Computed values

DFT (r2SCAN) run on Ba3 Ca8 Sr3 (P-1), neutral Sr antisite on the Ca site (SrCa) (next to 4 Ba, 6 Ca and 2 Sr), 28-atom cell finished: density of electronic states g(E) within roughly 0.4 eV on either side of the Fermi level = 1.266 states/eV per atom
TM run on C1 Ge1 Si2(100) surface (Fmm2), 3.5 Å film finished: conduction band minimum below the vacuum level = 4.5 eV
rMS-RPBEl run on Ag5BiTe6 (C2/m) finished: density of electronic states g(E) within roughly 0.4 eV on either side of the Fermi level = 0.502 states/eV per atom
MS0 run on Ba2 P2 Sc1 (C2/c), As at the P position (AsP), 1 in 12 (remark: doubtful: it includes the strain energy of another functional's geometry) finished: energy of substitution = 0.0 eV
HSE06+D3(BJ) run on As1 Cl1 Se1 (P3m1) finished: K0 = 35 GPa
DFT (PBEsol) run on Cd1 Cs2 F6 Li1 (Fm-3m) finished: E_f = -2.4 eV atom⁻¹
DFT (PBEsol) run on Fe4 Ge6 Hf1(001) surface (I-42m), 4.3 Å film finished: magnetic moment = 0.8 μB/atom
DFT (r2SCAN) run on Al2 As1 Sb1 (C2/m), Si at the Sb position (SiSb), 1 in 18 (remark: doubtful: it includes the strain energy of another functional's geometry) finished: energy of substitution = 0.8 eV